| formula | system | functional | remark | stable charge across the gap of In0.5Ga0.5As [e] |
|---|---|---|---|---|
| Ga dangling bond (backed by two As and one O) with added F near the interface of Al2O3 on cation-terminated In0.5Ga0.5As(001) | 0.4 Å into the In0.5Ga0.5As from interface 1, the upper cation-terminated (001) face of In0.5Ga0.5As against Al2O3 | DFT-HSE06 | one site in one model; shallow levels aren't counted; a lower structure may be missing | 0.00 |